{"formula": "the aqueous equilibrium [In(H2O)6]³⁺ + C4H4O4²⁻ ⇌ [In(C4H4O4)(H2O)5]⁺ + H2O", "case": "ligand, in any protonation state: succinate", "xc": "PBE0-D3(BJ)/SMD//B3LYP-D4 with 12 explicit outer waters", "remark": "the same calculation in ωB97M-V/SMD missed its lab check; the method's mean absolute error on like measurements is 2.2 log units", "lg K for complex formation at 25 °C": 10.1}
{"formula": "O vacancy occupied by a single H atom in amorphous In-Ga-Zn-O (In:Ga:Zn = 1:1:4)", "case": "q = -1, H–Zn = 1.64 and 1.71 Å, nearest O at 2.57 Å from H", "xc": "DFT (r2SCAN)", "remark": "a learned potential made the glass; this method's wavenumbers just missed their lab check", "highest harmonic wavenumber of H [cm^-1]": 1575, "net Bader charge of H [e]": -0.42}
{"formula": "cyclo[C(CC)CCCCHCH] adsorbed on Ru(10-11)", "xc": "optB88-vdW//rev-vdW-DF2", "remark": "the same calculation in rev-vdW-DF2 missed its lab check", "reaction energy of formation from gaseous CH4 and gaseous H2 [eV]": 9.28}
{"formula": "diffusion of Te through the fcc Ag lattice", "xc": "DFT (r2SCAN)", "remark": "this method missed its lab check", "diffusion activation energy Q, including any defect formation [eV]": 1.19}
{"formula": "dinickel silicide", "sg": "Pnma", "case": "freestanding nanowire (growth direction [001], diameter 0.48 nm), wire stoichiometry Ni8Si4, 12 atoms in the 1D unit cell", "xc": "RPBE on rescaled r2SCAN geometries", "remark": "functionals differ widely on its moments; its moments gain little, and may vanish with more k-points", "highest atom-resolved magnetic moment [μ_B]": 0.06, "min. on-site moment μ_min (negative if antiparallel to μ_max) [μ_B]": -0.02, "net magnetic moment per 12-atom cell (sum of atomic moments) [μ_B]": 0.05}
{"formula": "amorphous oxide of In and Ga in the atomic ratio 1:5", "case": "O atom (bonded to 1 In and 2 Ga at 1.85 to 2.16 Å), no defects, quench #2", "xc": "r2SCAN with semicore states", "remark": "such values missed their lab check; a learned potential made the glass", "C_Q(¹⁷O) [MHz]": 5.67}
{"formula": "w-GaN with a 180° domain wall on (10-10)", "case": "zigzag IDB* between domains of opposite polarity", "xc": "DFT-PBEsol", "remark": "not checked against measurements", "domain wall energy density [mJ/m²]": 319.3, "ΔE‡ for a one-step displacement of the whole domain wall, per wall area [mJ/m²]": 531.9, "polarisation difference between the two domains separated by the wall [μC/cm²]": 267.6}
{"formula": "β-Si3N4", "sg": "P63/m", "case": "C on Si's site next to Ge on Si's site, charge -2, C1 symmetry, local vibrational mode: the highest of 2 found about its light atoms, in a phonon gap", "xc": "DFT (r2SCAN)", "remark": "further local modes may be missing; may lie within the host's longitudinal optical band", "fraction of the mode's kinetic energy on one N atom 1.47 Å from the defect C atom": 0.06, "vibration angle of the defect's C atom with respect to the c-axis [°]": 25}
{"formula": "interstitial H near the interface of nitrided SiO2 on the polar faces of 4H-SiC", "case": "1.2 Å into the amorphous SiO2 from interface 2, the C face, (000-1), of 4H-SiC against nitrided SiO2, bonded to 1 N at charge +1, bonded to 1 C at charge -1", "xc": "hybrid DFT (HSE06)", "remark": "one site in one model; its depth differs with its charge", "net magnetic moment (spin only) in charge state +1 [μ_B]": 0.00, "nearest-neighbor distance of the H atom, to N, charge state +1 [Å]": 1.025, "partial charge of the hydrogen atom from intrinsic atomic orbitals, charge state +1 [e]": 0.32}
{"formula": "gas-phase reaction Hf(NMe2)(OiPr)3 → Hf(OiPr)3 + NMe2", "xc": "r2SCAN-D4//PBE0-D3(BJ)", "remark": "not checked against measurements", "BDE_298 [kJ mol⁻¹]": 352.2}
{"formula": "near-interface N dangling bond with mixed back bonds (two Al, one Ga) for Si3N4 on polar-oriented Al0.25Ga0.75N", "case": "0.8 Å into the Al0.25Ga0.75N from interface 2, the N face, (000-1), of Al0.25Ga0.75N against Si3N4, total charge 0, reaction: N• + H2 → N-H + H", "xc": "r2SCAN+rVV10", "remark": "one path at one site in one model; the released atom ends up bonded, not free; the start is hardly a minimum; the H2 is bound to the site; not checked against measurements", "energy of the initial state with respect to the neutral dangling bond plus free H2 [eV]": 0.23}
{"formula": "tetragonal (P42/nmc) HfO2 with Zn on 9.38% of the cation sites and compensating vacancies on 4.69% of the O sites", "case": "stress-free, one quasi-random Hf29Zn3O61 cell", "xc": "r2SCAN+rVV10", "remark": "this method missed its lab check; the tetragonal cell is distorted, and is tetragonal only on average", "mean static k value at fixed strain": 23.8, "smallest principal value of ε_r^S (static)": 21.2, "middle eigenvalue of the static dielectric tensor at fixed strain": 24.1, "highest principal static k value at fixed strain": 26.1}
{"formula": "yttrium–titanium co-doped tetragonal Hf0.5Zr0.5O2 (P42/nmc), on 6.25% and 3.12% of cation sites respectively, with 1.56% of O sites vacant as compensation", "case": "cell and ions relaxed to zero stress, single Zr15Hf14Y2TiO63 SQS cell", "xc": "DFT (LDA)", "remark": "the same calculation in r2SCAN+rVV10 missed its lab check", "mean static k value at fixed strain": 35.1, "smallest principal value of ε_r^S (static)": 23.2, "middle eigenvalue of the static dielectric tensor at fixed strain": 40.9, "highest principal static k value at fixed strain": 41.2}
{"formula": "second intermediate in the aqueous cleavage of the Si-Si bond of Si(AsH2)(SiH3)(OH)-SiH3 (a cluster model of silicon with arsenic) by HF2⁻", "case": "3 further explicit waters, etchant at 1 mol/L, associative path; at this point: with the bond broken and a new group on the center", "xc": "ωB97M-V/SMD//B3LYP-D4", "IAO charge on the central Si atom [e]": 1.20, "IAO-derived partial atomic charge on the Si being displaced [e]": -0.20, "Si-F Wiberg bond order (new bond)": 0.58}
{"formula": "substitutional antimony impurity on a host site 0.7 Å below the stepped (321) face of molybdenum", "xc": "BEEF-vdW on rescaled rev-vdW-DF2 geometries", "remark": "the same calculation in rev-vdW-DF2 missed its lab check on pure metals", "substitution energy of Sb for Mo (Sb referenced to gas-phase SbH3 minus 3/2 H2, Mo to solid Mo) [eV]": -2.90, "energy of the impurity at this site relative to the same kind of site 4.0 Å deep (negative means more stable here) [eV]": -2.40}
{"formula": "clean Ir(111)", "case": "surface Ir atom (bonded to 9 Ir, and to Cl and Mo of the adsorbate; 0.1 Å above the adsorbate-free surface's top heavy atom) beside reacted MoOCl4 (split into Cl3MoO (on Ir) and Cl (on Ir)), coverage 0.98 × 10¹⁴ cm⁻²", "xc": "RPBE ΔSCF on r2SCAN+rVV10 geometries", "remark": "its lab check passed, but had no case like this; other products may be lower", "iridium 4f7/2 electron binding energy below the Fermi level after calibration against a single experimental peak [eV]": 60.55, "ΔE_B(Ir 4f7/2) relative to the substrate line [eV]": -0.26}
{"formula": "SiFI2_ads → SiFI_ads + I_ads on silicon-terminated tetragonal MoSi2(112)", "xc": "optB88-vdW//rev-vdW-DF2", "remark": "the same calculation in rev-vdW-DF2 missed its lab check", "forward barrier E_a,fwd, referenced to the adsorbed reactant [eV]": 0.03}
{"formula": "initially clean NiO(100) with 5.8 nm⁻² of O replaced, each by 2 Cl", "case": "surface area of 1.38 nm² per cell", "xc": "HSE06//r2SCAN+rVV10", "remark": "a rebuilt layer, which a real surface needn't reach", "ΔE_vac vs. the unmodified surface (referenced to the potential deep in the slab) [eV]": 1.14}
{"formula": "electron-impact cracking of SnOF2 gas to SnOF⁺ + F + 2e⁻", "xc": "ωB97M-V//ωB97X-D3(BJ)", "remark": "not checked against measurements; a ground state's spin is unsure", "thermochemical threshold at 0 K [eV]": 13.81}
{"formula": "amorphous 2:3:1 indium-gallium-zinc oxide", "case": "In atom (bonded to 6 O; 3.04 Å from the defect) at interstitial H (charge -1; as a hydroxyl; nearest metals Zn at 2.5 Å, Ga at 2.6 Å, In at 2.8 Å, In at 2.9 Å and In at 3.0 Å)", "xc": "LAK on r2SCAN geometries", "remark": "such values missed their lab check, which had only other elements; a learned potential made the glass; metals trap two of the electrons, and in HSE06 such forms are almost never as stable as charge +1; includes a lasting rearrangement of the glass", "quadrupole coupling constant C_Q of ¹¹⁵In [MHz]": -195}
{"formula": "dissociative ionization of gaseous Si(SiH3)Cl3 by electron impact to give SiCl3 + SiH3⁺ + 2 e⁻", "xc": "B2GP-PLYP-D3(BJ)//ωB97X-D3(BJ)", "remark": "not checked against measurements", "thermochemical threshold at 0 K [eV]": 11.30}
{"formula": "Mo in place of one Ru atom 1.3 Å below the Al-terminated RuAl(100) surface", "xc": "r2SCAN+rVV10 on rescaled rev-vdW-DF2 geometries", "remark": "the same calculation in rev-vdW-DF2 missed its lab check on pure metals", "E_f(Mo_Ru) with respect to solid Mo and Ru [eV]": 1.93, "energy of the impurity at this site relative to the same kind of site 4.3 Å deep (negative means more stable here) [eV]": 0.81}
{"formula": "aqueous [Ge(C2H3O2)(OH)4]⁻", "case": "trigonal bipyramidal, singlet, ligand bound by 1 carboxyl O; ligand, in any protonation state: acetate", "xc": "B3LYP-D4/C-PCM with no outer waters", "largest harmonic vibrational wave number ν̃ [cm^-1]": 3809}
{"formula": "CH3C(CH)NC(CH3)N on Al/Ni-terminated NiAl(110)", "xc": "rev-vdW-DF2", "minimum bond length from adsorbed-species carbon to surface nickel [Å]": 1.98, "minimum bond length from adsorbed-species carbon to surface aluminum [Å]": 2.21, "minimum bond length from adsorbed-species nitrogen to surface aluminum [Å]": 1.88, "minimum bond length from adsorbed-species nitrogen to surface nickel [Å]": 1.95, "d_max(C-C) within the adsorbate [Å]": 1.51, "maximum C–N bond distance in the adsorbate [Å]": 1.39}